Computed values

Task: estimate the transition-state theory on r²SCAN+rVV10 result for the reaction C3H9OSi* + H* → C3H10OSi at a full inhibitor layer of (dimethylamino)trimethylsilane (bound by SiMe3(NMe2) + H* → SiC3H9* + C2H7N; 2.8 per nm²) on a-SiO2 (4.1 OH/nm²) (surface cell area 1.45 nm²) (remark: this method missed its lab check on layers' densities and losses; a lower path may exist; an unconfirmed saddle; one patch of a glass that a learned potential made; the slab has a lower form; with estimated vibrations).
Answer: Arrhenius E_a of the forward reaction at 250 °C 1.53 eV, log10 of the forward-reaction A-factor (in 1/s) at 250 °C 13.5, log10 k_fwd (k_fwd in s⁻¹) at 250 °C -1.3 and base-10 logarithm of the reverse rate coefficient in s⁻¹ at 250 °C 11.4

Q: What does HSE06 on r²SCAN geometries give for a Ga atom (bonded to 5 O; 3.59 Å from the defect) at an O vacancy holding two H (charge +2; as one H on metal and a hydroxyl; the missing O was bonded to 1 Ga and 3 Zn; nearest metals Zn at 1.8 Å, Zn at 1.9 Å, Zn at 2.7 Å, Ga at 3.1 Å and In at 3.4 Å) in amorphous InGaZnO4 (remark: such values missed their lab check; a learned potential made the glass)?
A: The ⁷¹Ga quadrupolar coupling constant C_Q is 23.5 MHz.

Task: estimate the r2SCAN result for Pd at an interstitial site (Pd_i) in polar orthorhombic HfO2 (Pca21, orthorhombic) (remark: the spin is unsure; a lower state may be missing).
Answer: number of unpaired spins in charge state +4 0.0, number of unpaired spins in charge state +2 0.0, number of unpaired spins in charge state +1 1, number of unpaired spins in charge state 0 0.0, number of unpaired spins in charge state -2 0.0 and number of unpaired spins in charge state -3 1